DFT results

According to HLE17, GaYF6 (R-3) has an average electron effective mass of 0.79 m_e.